Calculated properties

At the PBEsol level, In₂Al₂S₅O in No. 5 shows a unit-cell edge length a of 10.73 Å, a unit-cell parameter b of 6.114 Å, a c-axis lattice parameter of 6.413 Å, a density of 4.303 g cm⁻³, an average distance from each atom to its closest neighbor of 2.249 Å and a ∠(a, c) of the conventional cell of 122.5 deg.
At the PBEsol level, La₂TaSbO₈ in No. 8 (+2% biaxial strain parallel to (010)) shows a unit-cell edge length a of 14.93 Å, a unit-cell parameter b of 3.920 Å, a c-axis lattice parameter of 5.706 Å, a density of 7.045 g cm⁻³, an average distance from each atom to its closest neighbor of 2.039 Å and a minimum distance from O to its nearest neighbors of 1.905 Å.
At the r2SCAN level, Ga₂AlAs₂Sb in No. 156 shows a unit-cell edge length a of 4.123 Å, a c-axis lattice parameter of 10.12 Å, a density of 4.883 g cm⁻³ and an average distance from each atom to its closest neighbor of 2.486 Å.
At the PBE level, TbTiFe₁₁ in No. 44 shows a unit-cell edge length a of 4.709 Å, a unit-cell parameter b of 8.445 Å and a c-axis lattice parameter of 8.506 Å.
According to r2SCAN, HfTi₂IrSi₄ in No. 6 (-1.2% biaxial strain parallel to (001)) has a unit-cell edge length a of 4.926 Å, a unit-cell parameter b of 3.732 Å, a c-axis lattice parameter of 6.463 Å, a density of 8.092 g cm⁻³, an average distance from each atom to its closest neighbor of 2.478 Å and a minimum distance from Hf to its nearest neighbors of 2.623 Å.
According to PBE+U, Cs3Co2F9 in P63/mmc has a unit-cell edge length a of 6.420 Å and a c-axis lattice parameter of 15.07 Å.
At the PBEsol level, AuCu3-type ScIn3 in Pm-3m (-3.6% uniaxial strain along [111]) shows a unit-cell edge length a of 4.436 Å, a density of 7.418 g cm⁻³, an average distance from each atom to its closest neighbor of 3.087 Å, a minimum distance from In to its nearest neighbors of 3.087 Å, a maximum first-shell In–neighbour separation r_max of 3.186 Å and a mean lateral strain ε_lat of 1.124 %. When unstrained ScIn3 (Cu3Au type, Pm-3m) is measured, a = 4.477 Å.
According to PBE+U, Gd4Ni13B4 in Cmmm has a unit-cell edge length a of 12.02 Å, a unit-cell parameter b of 12.19 Å and a c-axis lattice parameter of 3.909 Å.
According to LDA, PtZnAl₄ in No. 97 (under uniaxial strain of +0.8% in the [001] direction) has a unit-cell edge length a of 6.112 Å, a c-axis lattice parameter of 5.007 Å, a density of 6.542 g cm⁻³, an average distance from each atom to its closest neighbor of 2.590 Å, a minimum distance from Zn to its nearest neighbors of 2.503 Å and a maximum first-shell Zn–neighbour separation r_max of 2.633 Å.
According to PBEsol, MgZnSi2N4 in Pc (at 10 GPa) has a unit-cell edge length a of 4.933 Å, a unit-cell parameter b of 5.168 Å, a c-axis lattice parameter of 7.959 Å, a density of 4.203 g cm⁻³, an average distance from each atom to its closest neighbor of 1.795 Å and a minimum distance from N to its nearest neighbors of 1.717 Å.
At the PBE level, Li₂BiSbS₄ in No. 51 (P = 0.5 GPa) shows a unit-cell edge length a of 5.572 Å, a unit-cell parameter b of 5.364 Å, a c-axis lattice parameter of 11.18 Å, a density of 4.700 g cm⁻³, an average distance from each atom to its closest neighbor of 2.682 Å and a minimum distance from Bi to its nearest neighbors of 2.682 Å.
According to r2SCAN, tungsten trisulphide in No. 221 (+2.4% biaxial strain parallel to (111)) has a unit-cell edge length a of 4.698 Å, a density of 4.492 g cm⁻³, an average distance from each atom to its closest neighbor of 2.349 Å, a minimum distance from W to its nearest neighbors of 2.349 Å, a maximum first-shell W–neighbour separation r_max of 2.349 Å and an ε_zz (z normal to the (111) plane) of -2.841 %.
According to PBEsol, ordered Sc₀.₅In₀.₅N in No. 156 (-1.5% biaxial strain parallel to (0001)) has a unit-cell edge length a of 3.483 Å, a c-axis lattice parameter of 5.564 Å, a density of 5.336 g cm⁻³, an average distance from each atom to its closest neighbor of 2.103 Å, a minimum distance from N to its nearest neighbors of 2.091 Å and a maximum first-shell N–neighbour separation r_max of 2.172 Å.
According to PBE+U, CuFeAsO₄ in No. 62 has a unit-cell edge length a of 10.99 Å, a unit-cell parameter b of 6.203 Å and a c-axis lattice parameter of 5.126 Å.
According to PBEsol, WMo₂Pt₆ in No. 12 (under uniaxial strain of -1.6% in the [001] direction) has a unit-cell edge length a of 9.168 Å, a unit-cell parameter b of 2.763 Å, a c-axis lattice parameter of 11.23 Å, a density of 19.30 g cm⁻³, an average distance from each atom to its closest neighbor of 2.701 Å and a minimum distance from Pt to its nearest neighbors of 2.688 Å.
At the rev-vdW-DF2 level, tungsten monocarbide in No. 160 shows a unit-cell edge length a of 2.953 Å, a c-axis lattice parameter of 16.63 Å, a density of 15.53 g cm⁻³, an average distance from each atom to its closest neighbor of 2.188 Å, a minimum distance from C to its nearest neighbors of 2.172 Å and a maximum first-shell C–neighbour separation r_max of 2.209 Å. When WC (P-6m2) is measured, the density is 15.8 g/cm³ (ceramic, sintered).
At the PBE level, Sr₂HfRuO₆ in No. 124 shows a unit-cell edge length a of 5.683 Å, a c-axis lattice parameter of 8.161 Å, a density of 6.939 g cm⁻³, an average distance from each atom to its closest neighbor of 2.144 Å, a minimum distance from Ru to its nearest neighbors of 2.006 Å and a maximum first-shell Ru–neighbour separation r_max of 2.040 Å.
According to PBE+D3(BJ), NbWS₃Se in No. 12 (-0.75% biaxial strain parallel to (100)) has a unit-cell edge length a of 24.98 Å, a unit-cell parameter b of 3.235 Å, a c-axis lattice parameter of 5.606 Å, a density of 6.787 g cm⁻³, an average distance from each atom to its closest neighbor of 2.438 Å and a minimum distance from Se to its nearest neighbors of 2.542 Å.
At the PBE level, Ba₂ZrPbO₆ in No. 123 (+3% biaxial strain parallel to (001)) shows a unit-cell edge length a of 4.423 Å, a c-axis lattice parameter of 8.418 Å, a density of 6.747 g cm⁻³, an average distance from each atom to its closest neighbor of 2.324 Å, a minimum distance from Zr to its nearest neighbors of 2.050 Å and a maximum first-shell Zr–neighbour separation r_max of 2.211 Å.
At the PBEsol level, BaAg₂Ga in No. 166 shows a unit-cell edge length a of 4.567 Å, a c-axis lattice parameter of 17.06 Å, a density of 6.833 g cm⁻³, an average distance from each atom to its closest neighbor of 2.846 Å, a minimum distance from Ag to its nearest neighbors of 2.682 Å and a maximum first-shell Ag–neighbour separation r_max of 2.814 Å.
At the r2SCAN level, Ag₃CuAl₈ in No. 21 (-1.6% biaxial strain parallel to (001)) shows a unit-cell edge length a of 5.051 Å, a unit-cell parameter b of 8.530 Å, a c-axis lattice parameter of 9.083 Å, a density of 5.117 g cm⁻³, an average distance from each atom to its closest neighbor of 2.598 Å and a minimum distance from Ag to its nearest neighbors of 2.526 Å.
At the PBE level, Sc₄MnGa₃ in No. 140 shows a unit-cell edge length a of 10.73 Å and a c-axis lattice parameter of 5.266 Å.
According to r2SCAN, shandite (Ni₃Pb₂S₂) (+2% biaxial strain parallel to (0001)) has a unit-cell edge length a of 5.744 Å, a c-axis lattice parameter of 13.38 Å, a density of 8.532 g cm⁻³, an average distance from each atom to its closest neighbor of 2.353 Å, a minimum distance from S to its nearest neighbors of 2.165 Å and a maximum first-shell S–neighbour separation r_max of 2.165 Å. Experimentally, unstrained Ni3Pb2S2 (shandite (β), R-3m) has a = 5.576, c = 13.658 Å (298 K). Experimentally, unstrained Ni3Pb2S2 (shandite, β, R-3m) has a density of 8.867 g/cm³ (298 K, X-ray density).
According to PBE+D3(BJ), ordered Hf₀.₅Zr₀.₅S₂ in No. 164 has a unit-cell edge length a of 3.616 Å, a c-axis lattice parameter of 11.47 Å, a density of 5.086 g cm⁻³, an average distance from each atom to its closest neighbor of 2.546 Å, a minimum distance from S to its nearest neighbors of 2.540 Å and a maximum first-shell S–neighbour separation r_max of 2.553 Å.